First-principles data

When a neutral Zr interstitial in YZrP2 (R-3m) (28-atom cell) is calculated with r²SCAN, the density of states N(E) averaged over approximately E_F ± 0.4 eV is 0.370 states/eV per atom.
We ran HSE on a vanadium atom occupying a molybdenum lattice site in beta-molybdenum diboride (#166) (1 of 8 replaced) and found that its energy of substitution is -0.73 eV.
When Ga3RuY3Ge2 (#189) is calculated with WC (remark: doubtful: it includes the strain energy of another functional's geometry), the heat of formation is -0.80 eV per atom.
When Pd2Nb10TiTa3 (#47) is calculated with PET-MAD-S 1.6 (machine-learned potential), the bulk modulus K is 144 GPa.
We ran r²SCAN on copper(II) hexafluorosilicate (#2) and found that its maximum local spin moment is 0.826 μ_B.
We ran r²SCAN on AlGaSrSe4 (#125) and found that its harmonic average of the effective mass of holes over crystal directions is 0.739 m0.
When the (10-11) surface of Mg2LaAs2 (P-3m1) (10.0 Å film) is calculated with HSE, the calculated bandgap energy is 0.00 eV.
When the (100) surface of Zr3NbBi (C2/m) (10.9 Å film) is calculated with HSEsol, the work function is 3.60 eV.
When a thin (100)-oriented layer of Sn2Al2Ba3 (t ≈ 11 Å, outermost Al atoms replaced with In) is calculated with HSE, the calculated bandgap energy is 0.00 eV.
When a WYN3(001) slab (#63) (9.0 Å thick layer) is calculated with r²SCAN, the surface energy per unit area is 1.28 J/m2.
When Y2Ga2Se (C2/m) is calculated with GGA-PBEsol, the density of states N(E) averaged over approximately E_F ± 0.4 eV is 0.242 states/eV per atom.
When AgCa5 (#123) is calculated with r²SCAN, the unit-cell parameter a is 3.813 Å, the lattice parameter c is 15.16 Å, the theoretical density is 2.322 g/cm3, the average nearest-neighbor distance ⟨d_NN⟩ is 3.516 Å and the minimum nearest-neighbour distance is 3.220 Å.
When cobalt(II) fluorosulfate (#147) is calculated with SOGGA, the magnetization M is 0.27 μB/atom.
When Pt6Cr2B (#225) is calculated with MACE-MPA-0 (machine-learned potential), the heat of formation is -0.22 eV per atom.
We ran DFT-LDA on a silicon atom occupying an oxygen lattice site in AgNCO (#63) (Si doping level: 12.5%) (remark: doubtful: the moment doesn't fit the electron count, so bands are partly filled on this k-mesh) and found that its net μ_spin per cell is 1.261 μ_B and its maximum local spin moment is 0.161 μ_B.
We ran GGA-PBEsol on a FeMn2(100) slab (#12) (17.3 Å thick layer) and found that its average nearest-neighbor distance ⟨d_NN⟩ is 2.345 Å, its distance between the top and bottom atomic planes of the slab is 16.05 Å and its minimum nearest-neighbour distance is 2.270 Å.
When Ge3Si3C8 (#160) is calculated with PET-OMAD-S (machine-learned potential), the heat of formation is 0.32 eV per atom.
When the (001) surface of MgCd2SSe2 (Immm) (11.7 Å film) is calculated with BLYP, the calculated bandgap energy is 0.19 eV.
We ran r²SCAN on an iridium atom occupying a silicon lattice site (site 2 of 5) in 15R-silicon carbide (1 of 20 replaced) and found that its energy of substitution is 4.72 eV.
When Ruddlesden-Popper Ba2SnO4 (I4/mmm) is calculated with M05-2X, the calculated max. energy gap near E_F is 8.002 eV and the calculated highest occupied to lowest unoccupied eigenvalue gap is 8.002 eV.
When a neutral cadmium-on-barium antisite defect in double perovskite CdBa2TeO6 (30 atoms per supercell, pure elements as reference) is calculated with r²SCAN (remark: doubtful: the cell's symmetry or starting geometry may have kept it from a lower structure), the E_f is 6.30 eV.
We ran DFT-LDA on a neutral bromine vacancy defect (site 1 of 2) in SbBrCl3 (#1) (30-atom supercell) and found that its calculated max. energy gap near E_F is 1.502 eV and its calculated highest occupied to lowest unoccupied eigenvalue gap is 0.219 eV.
We ran GGA-PBEsol on a Pd7Sc3(100) slab (#12) (21.1 Å thick layer) and found that its work function is 3.72 eV.
When an AlIn2As3(010) slab (#44) (12.6 Å thick layer) is calculated with HSE06@PBE, the ionization energy is 5.27 eV.
When a strontium atom occupying a calcium lattice site in Cu2CaO3 (#59) (1 of 8 replaced) is calculated with HSE (remark: doubtful: it relaxed to a cell whose proportions differ from the given one's by over 8%), the energy of substitution is -0.27 eV.
We ran r²SCAN on a neutral titanium vacancy defect in Mn3NbTi2 (#123) (24 atoms per supercell, pure elements as reference) (remark: doubtful) and found that its E_f is 3.47 eV.
When ZnAgAu2 (#166) is calculated with SG4, the density of states N(E) averaged over approximately E_F ± 0.2 eV is 0.259 states/eV per atom and the ⟨v_F⟩ is 11.52 10⁵ m/s.
We ran GGA-PBEsol on a sulfur atom occupying a selenium lattice site in famatinite-type Cu3AsSe4 (1 of 16 replaced) and found that its energy of substitution is -0.21 eV.
We ran PET-MAD-S 1.6 (machine-learned potential) on Tl2KCsSe4 (#97) and found that its volume per atom is 32.6 Å3/atom.
We ran PET-MAD-S 1.6 (machine-learned potential) on Sn6CdZnTe8 (#139) and found that its bulk modulus K is 40 GPa.
We ran vdW-DF3-opt2 on an AlZnPd4Zr2(10-10) slab (#164) (7.4 Å thick layer) and found that its density of states N(E) averaged over approximately E_F ± 0.2 eV is 0.603 states/eV per atom.
We ran HSE12s on the (110) surface of V2AuS4 (Imm2) (12.3 Å film) (remark: doubtful: it includes the strain energy of another functional's geometry) and found that its surface energy per unit area is 0.71 J/m2.